Calculations on an O atom (bonded to 1 In, 1 Ga and 1 Zn; 2.83 Å from the defect) at interstitial H (charge -1; as H on metal; nearest metals In at 1.7 Å, In at 3.0 Å, Ga at 3.2 Å, In at 3.3 Å and Zn at 3.6 Å) in low-density a-InGaZnO₄ (ρ = 4.75 g/cm³) with r²SCAN (remark: such values missed their lab check; a learned potential made the glass; usually not the lowest form at this charge) yield a ¹⁷O NMR quadrupolar coupling parameter C_Q of 5.93 MHz and an asymmetry parameter η of the electric field gradient tensor of 0.24.